{"formula": "B–F bond cleavage in adsorbed BF on Mo(321), leaving B* and F*", "xc": "rev-vdW-DF2", "B–F distance in the transition state, breaking bond [Å]": 1.92, "TS imaginary mode frequency with a frozen slab (absolute value) [1/cm]": 284, "net Bader charge on the adsorbate in the activated complex [e]": -1.11, "ZPE(TS) − ZPE(reactant state) [eV]": -0.03}
{"formula": "BF* + H* → HF* + B* on Ir(111)", "xc": "rev-vdW-DF2", "remark": "the saddle is only one stage's, and another may be higher; DFT didn't follow the whole path", "B–F distance in the transition state, breaking bond [Å]": 1.70, "d(F–H) at the transition state for the incipient bond [Å]": 1.00, "TS imaginary mode frequency with a frozen slab (absolute value) [1/cm]": 151, "net Bader charge on the adsorbate in the activated complex [e]": 0.56, "ZPE(TS) − ZPE(reactant state) [eV]": 0.00}